At the transition-state theory on rev-vdW-DF2//r2SCAN+rVV10 (no better than guessing on published processes) level, the initial uptake of bis(ethylcyclopentadienyl)ruthenium with no inhibitor on bare Rh(111) versus methylated amorphous SiO2 (a model of SiOCH), with 2.8 Si-CH3 and 1.4 OH per nm² (precursor partial pressure 10 Pa) (remark: this method missed its lab check on sticking probabilities; first steps on ideal surfaces, not a film's selectivity; one patch of a glass that a learned potential made; the slab may have a lower form; this approach missed its lab check on selectivity; uptake on Rh(111) may be too high; uptake on SiOCH may be too high) shows a log10 of the uptake rate on Rh(111) over that on SiOCH (250 °C) of 17.8 and a log10 of the uptake rate on Rh(111) over that on SiOCH (350 °C) of 15.0.